Simulation summary

crystal, space group, case, theory, remark, vacuum work function [eV]
Sc2Zn3Al, P63/mmc, "(10-10) surface, 9.1 Å film", HSE06, -, 3.49
Ta4Mo3, C2/m, "(100) surface, 10.1 Å film", vdW-DF3-opt1, -, 4.32
(110)-oriented tetragonal ScAg4 surface, "I4/m, no. 87", 4.6 Å thick film, r2SCAN+SOC, -, 4.07
(11-20)-oriented trigonal HfTiAsP surface, "P-3m1, no. 164", 3.6 Å thick film, r2SCAN, doubtful, 4.79
(100)-oriented tetragonal MgPtGa3 surface, "I4mm, no. 107", 5.7 Å thick film, PBEsol, -, 4.09
(10-10)-oriented hexagonal Co5Al surface, "P-62m, no. 189", 11.2 Å thick film, r2SCAN, -, 4.49
(100)-oriented tetragonal Hf2PdCu2 surface, "P4/mbm, no. 127", 13.6 Å thick film, vdW-DF-C09, -, 3.46
(110)-oriented cubic PuAs surface, "Fm-3m, no. 225", 12.2 Å thick film, PBEsol, -, 3.33
(010)-oriented orthorhombic ScZnSn surface, "Pnma, no. 62", 8.6 Å thick film, HSEsol, -, 4.33
(0001)-oriented trigonal Fe3Co4Ge2 surface, "P-3m1, no. 164", 22.1 Å thick film, r2SCAN, -, 4.05
(11-20)-oriented trigonal Ta2Nb2CN surface, "P3m1, no. 156", 4.7 Å thick film, r2SCAN+rVV10, -, 3.57
(111)-oriented cubic MoZn3 surface, "Pm-3m, no. 221", 8.8 Å thick film, MS1, -, 4.44
(100)-oriented monoclinic Ca4Rh2Zn3 surface, "C2/m, no. 12", 14.5 Å thick film, r2SCAN, -, 2.50
WAgCu, -, "(100) surface slab, thickness ≈ 11 Å", AM05, -, 4.13
VSi2O6, C2/c, "(001) surface, 10.0 Å film", r2SCAN, -, 7.03
ScPt5Zn4, P4/mmm, "(110) surface, 6.1 Å film", vdW-DF-C09, -, 4.37
Sc6Te2Se, C2/m, "(010) surface, 7.6 Å film", r2SCAN, -, 3.07
(001)-oriented monoclinic Pt5Ag6 surface, "C2/m, no. 12", 13.3 Å thick film, PBEsol, doubtful, 4.89
(100)-oriented monoclinic AlAsO4 surface, "P2_1, no. 4", 8.9 Å thick film, optPBE-vdW, "doubtful: a missing or small moment may come from starting with too little spin, or none", 7.49
MoPt3Pd3, P63/m, "(0001) surface, 6.7 Å film", optB88-vdW, -, 5.44
(101)-oriented tetragonal Sc4ZrN4 surface, "I4/m, no. 87", 11.4 Å thick film, HISS, -, 2.81
Y2HfGa2, -, "(100) surface slab, ca. 14 Å thick, in the ordered crystal's own setting, outermost Ga sites occupied by In", HSE03, -, 3.55
(100)-oriented monoclinic Pd8AuIn2 surface, "C2/m, no. 12", 13.4 Å thick film, r2SCAN, -, 4.47
(100)-oriented tetragonal CsCo2S2 surface, "I4/mmm, no. 139", 5.6 Å thick film, r2SCAN, doubtful, 3.15
Hf3VSe6Te2, Pm, "sheet, 2 layers", HSE06+D3(BJ), -, 5.95
FeCo2Pt, -, "(100) surface slab, approx. thickness 7 Å, Ru instead of the outermost Fe", v2-sregTM, -, 4.86
(110)-oriented tetragonal RhPt surface, "P4/nmm, no. 129", 7.7 Å thick film, HSE06, -, 5.43
(001)-oriented orthorhombic Mn5Ga6 surface, "Immm, no. 71", 5.9 Å thick film, HSE06, -, 4.21
MnFe2F8, I-42m, "(101) surface, 4.3 Å film", PBEsol, not the ground state, 6.52
BaSnBi2, -, "(001) surface slab, ca. 9 Å thick, in the ordered crystal's own setting, outermost Bi sites occupied by P", r2SCAN, "doubtful: the cells may differ in a second way, such as a distortion that only some of them made, so their differences needn't come from the stated change", 3.78
Sr2Ni3, P-3m1, "(11-20) surface, 8.1 Å film", SG4, -, 2.72
MoO2, -, "(110) surface slab, approx. thickness 10 Å, Se instead of the outermost O", HSE06, -, 4.87